Computed values

cubic antiperovskite potassium auride oxide by SCAN -> computed E_g 0.68 eV
cubic NbBaO₃ by GGA-PBEsol -> electronic DOS in a window of about ±0.2 eV centered on the Fermi energy 0.243 states/eV per atom, Hill shear modulus 96.59 GPa, Young's modulus (Voigt–Reuss–Hill average) 247.3 GPa, second-order elastic constant C11 352.3 GPa, second-order elastic constant C12 105.2 GPa, second-order elastic constant C44 81.87 GPa